Simulation summary

crystal; space group; system; functional; remark; result; observed
CaPdGaGe; R3m; -; DFT (LDA); -; "electronic DOS in a window of about ±0.2 eV centered on the Fermi energy 0.434 states/eV per atom; mean carrier speed at the Fermi energy 5.993 10⁵ m/s"; -
kesterite copper zinc germanium sulfide; No. 82; +3% equibiaxial strain in (100); DFT-PBEsol; -; "energy relative to the unstrained structure 9.881 meV per atom; average in-plane stress (tensile positive) 2.850 GPa"; -
YMoN3; No. 63; -; DFT-HSE06; -; lowest Γ-point phonon frequency excluding acoustic modes (imaginary reported as negative) 94.96 cm⁻¹; -
MgCoSb; No. 216; -; DFT-HSE06; -; formation energy from the elements 0.0 eV atom⁻¹; -
Cd3Sn3Se2Te4; No. 12; at the lattice parameters of Pb3Sn3Se2Te4; DFT-r2SCAN; -; lowest Γ-point phonon frequency excluding acoustic modes (imaginary reported as negative) -89.56 cm⁻¹; -
MgCdZnO3; No. 164; -3% uniaxial deformation along [0001]; r2SCAN+D4; -; "lowest Γ-point phonon frequency excluding acoustic modes (imaginary reported as negative) 66.29 cm⁻¹; relative permittivity εr (electronic contribution, averaged over directions) 4.384; zero-frequency electronic refractive index (directional average) 2.094"; -
In3GaP3As; No. 6; -1.5% equibiaxial strain in (001); SCAN; -; theoretical energy band gap 0.8 eV; -
InGaO3; Pcca; on the lattice of BiGaO3; DFT-PBEsol; -; theoretical Eg^dir 0.699 eV; unstrained InGaO3 (β-Ga2O3 type, C2/m): band gap 3.3 eV (approximate)
Sc3ZnGa2; No. 123; -; r2SCAN+D3(BJ); -; V/N 18 Å³ per atom; -
K4Au4Se2TeS; No. 44; -; DFT-PBEsol; -; V/N 30 Å³ per atom; -
Ru2Si; No. 189; -; DFT-PBEsol; -; V/N 13 Å³ per atom; -
CuTi2As3; P-4m2; on the lattice of CuHf2As3; DFT-r2SCAN; without LO-TO splitting; highest optical phonon frequency at Γ 234 cm⁻¹; -
HfRuIrSi2; No. 119; -; HISS; -; lowest Γ-point phonon frequency excluding acoustic modes (imaginary reported as negative) 72.93 cm⁻¹; -
Rb2CdBr4; I4/mmm; -; DFT-r2SCAN; -; formation energy from the elements -1.7 eV atom⁻¹; -
Cs2RbKCl3F; Pm; -; DFT-PBEsol; -; ε(0) 7; -
BaCaSe6; No. 38; -; DFT-PBEsol; -; formation energy from the elements -0.9 eV atom⁻¹; -